monoclinic HfO2 in P21/c, C on O's site next to Mg on Hf's site, charge +1, spin 1/2, on the O site with 3 Hf at a mean 2.08 Å, about C1 symmetry, nucleus: O with 3 Hf at 2.08 to 2.23 Å and 1 Mg at 2.10 Å, 3.12 Å from the atom with the most spin
functional: r2SCAN on HSE06 geometries
¹⁷O CQ: 1.42 MHz
Voronoi spin population of the atom: 0.024 electrons

α-Al2O3 in R-3c, Ir on Al's site, charge +1, spin 1/2, about C3 symmetry, nucleus: O with 3 Al at 1.85 to 2.01 Å and 1 Ir at 1.97 Å, 1.97 Å from the atom with the most spin, mean of 3 alike
functional: r2SCAN on HSE06 geometries
¹⁷O CQ: -4.77 MHz
Voronoi spin population of the atom: 0.059 electrons